First-principles data

[PBE] Hf4C3N in R-3m: DOS within ~0.2 eV of EF = 0.151 states/eV per atom
[LDA] ZrVS2Se2 in Pm, +1% uniaxial strain along [001]: DOS within ~0.2 eV of EF = 0.608 states/eV per atom, spin polarization near EF = 47.64 %, largest local spin magnetic moment μ_spin = 0.800 μB
[r2SCAN] MnP-type NiSi in Pnma: DOS within ~0.2 eV of EF = 0.251 states/eV per atom
[LDA] In2NSb in R3m: DOS within ~0.2 eV of EF = 0.333 states/eV per atom
[LDA] Ca3Cd in Fm-3m: DOS within ~0.2 eV of EF = 0.729 states/eV per atom, mean magnitude of the group velocity on the Fermi surface = 2.785 10⁵ m/s
[PBE] AlZrCN in P4/mmm, -1.5% biaxial strain in the (001) plane: DOS within ~0.2 eV of EF = 0.245 states/eV per atom, ΔE vs. the undeformed cell = 8.251 meV/atom, avg. in-plane stress (+ = tension) = -8.001 GPa
[PBE+D3(BJ)] NbSnS2Se2 in Cm, +1.8% shear strain between [010] and [100]: DOS within ~0.2 eV of EF = 0.397 states/eV per atom, ΔE vs. the undeformed cell = 0.679 meV/atom, τ_shear = 0.445 GPa
[PBE] TaNbW2Mo2 in Amm2, +2% uniaxial strain along [010], other dimensions held: DOS within ~0.2 eV of EF = 0.501 states/eV per atom